{"formula": "iron palladium (FePd)", "sg": "R3̄m", "xc": "MACE-MPA-0 (machine-learned potential)", "bulk modulus B [GPa]": 164}
{"formula": "silver iodide (AgI)", "sg": "F4̄3m", "xc": "PBEsol", "bulk modulus B [GPa]": 34, "measured": "bulk modulus = 24.3 GPa (cubic ZnS type, mean cation polyhedral modulus, equals crystal's by symmetry)"}
{"formula": "TaTi₂Ge₂Si₄", "sg": "P2", "xc": "SevenNet-l3i5 (machine-learned potential)", "bulk modulus B [GPa]": 145}
{"formula": "CrPtTe₂ (chromium platinum telluride)", "sg": "P3̄m1", "xc": "PET-OMat-S (machine-learned potential)", "bulk modulus B [GPa]": 79}
{"formula": "InGa₃As₂Sb₂", "sg": "Fmm2", "xc": "PET-MAD-S 1.6 (machine-learned potential)", "bulk modulus B [GPa]": 53}
{"formula": "Ti-Mo compound Ti₂Mo₅", "sg": "C2/m", "xc": "EAM (force field)", "bulk modulus B [GPa]": 201}
{"formula": "SnSi3CGe3", "sg": "Cm", "xc": "PBEsol", "bulk modulus B [GPa]": 92}
{"formula": "Mn-Cu compound MnCu₅", "sg": "P2/m", "xc": "SevenNet-0 (machine-learned potential)", "bulk modulus B [GPa]": 108}
{"formula": "Cs₃RbAs₄O₈", "sg": "Pm", "xc": "MACE-MPA-0+D3(BJ) (machine-learned potential)", "bulk modulus B [GPa]": 19}
{"formula": "Na2Li4CdCl8", "sg": "I4/mmm", "xc": "PBEsol+D3(BJ)", "bulk modulus B [GPa]": 30}
{"formula": "NiPt3Pd2Au2", "sg": "Fmm2", "xc": "MACE-MPA-0 (machine-learned potential)", "bulk modulus B [GPa]": 174}
{"formula": "Pb₆S₅Se", "sg": "C2/m", "xc": "PET-OMat-S (machine-learned potential)", "bulk modulus B [GPa]": 49}
{"formula": "Ga₂Sc₃InN₆ (gallium scandium indium nitride)", "sg": "Cm", "xc": "PET-OMAD-S (machine-learned potential)", "bulk modulus B [GPa]": 193}
{"formula": "HgTeWO6", "sg": "P-421m", "xc": "PET-OMAD-S (machine-learned potential)", "bulk modulus B [GPa]": 57}
{"formula": "SnSi₂Ge₃", "sg": "Cm", "xc": "GFN1-xTB (tight binding)", "bulk modulus B [GPa]": 71}
{"formula": "V-Mn-Fe compound V₂MnFe", "sg": "P4/mmm", "xc": "MACE-MPA-0 (machine-learned potential)", "bulk modulus B [GPa]": 211}